Simulation summary

formula; symmetry; system; theory; result
Ti5MoC6; C2/m, No. 12; -; r²SCAN; average interband dielectric loss factor ε″ over the 800–2500 nm band 18
KEuZnTe3; Cmcm, No. 63; -; r²SCAN+rVV10; "main component Vzz of the EFG tensor at K -0.28 ×10²¹ V/m²; EFG asymmetry parameter η at the K site 0.29; K quadrupolar coupling magnitude 0.402 MHz; highest K NQR frequency 0.204 MHz; main component Vzz of the EFG tensor at Eu -1.00 ×10²¹ V/m²; EFG asymmetry parameter η at the Eu site 0.46"
Au2Zn; Cmcm, No. 63; -; r²SCAN; average interband dielectric loss factor ε″ over the 800–2500 nm band 38
Mg2Ga9Sn; P4/mmm, No. 123; Sn-119 Mossbauer data; r²SCAN; "δ(Sn) relative to CaSnO3 or SnO2 2.70 mm/s; quadrupole splitting ΔEQ of Sn -0.49 mm/s; main component Vzz of the EFG tensor at Sn 5.87 ×10²¹ V/m²; EFG asymmetry parameter η at the Sn site 0.00"
TiPtCu2Zn; P21/m, No. 11; -; r²SCAN; "Im ε_inter at ħω = 3 eV 18; Im ε_inter at ħω = 5 eV 7.2"
BaRh12P6; R-3m, No. 166; -; r²SCAN; "main component Vzz of the EFG tensor at Ba -2.61 ×10²¹ V/m²; EFG asymmetry parameter η at the Ba site 0.00; Ba quadrupolar coupling magnitude 14.9 MHz; highest Ba NQR frequency 7.44 MHz; main component Vzz of the EFG tensor at P 3.60 ×10²¹ V/m²; EFG asymmetry parameter η at the P site 0.09"
Ta2BeP; P21/m, No. 11; -; r²SCAN; "Im ε_inter at ħω = 3 eV 15; Im ε_inter at ħω = 5 eV 12"
NbMo2O6; P42nm, No. 102; -; r²SCAN+U; theoretical density 5.94 g/cc
AgPSe3; P21/c, No. 14; -; HSE; computed E_gap 0.00 eV
Ni2RhZn3; Cmmm, No. 65; -; r²SCAN; "Im ε_inter at ħω = 3 eV 8.4; Im ε_inter at ħω = 5 eV 9.3"
SrYPd2Ga2; P-3m1; -; r²SCAN; formation energy -0.81 eV/atom
Bi3SnO7; C2221, No. 20; -; r²SCAN; "mean Bader charge on bismuth atoms 2.05 e; mean Bader charge on tin atoms 2.57 e; mean Bader charge on oxygen atoms -1.24 e"